* cubic CaYZnAl (space group F-43m, no. 216): r2SCAN meta-GGA PDOS(E_F) of calcium 3d orbitals per eV per atom of Ca 0.48, PDOS(E_F) of yttrium 4d orbitals per eV per atom of Y 0.64, PDOS(E_F) of zinc 3d orbitals per eV per atom of Zn 0.007, PDOS(E_F) of aluminum 3p orbitals per eV per atom of Al 0.22
* hexagonal Bi3SiO7 (space group P63, no. 173): r2SCAN meta-GGA PDOS(E_F) of bismuth 6s orbitals per eV per atom of Bi 0.18, PDOS(E_F) of bismuth 6p orbitals per eV per atom of Bi 0.064, PDOS(E_F) of silicon 3p orbitals per eV per atom of Si 0.017, PDOS(E_F) of oxygen 2p orbitals per eV per atom of O 0.28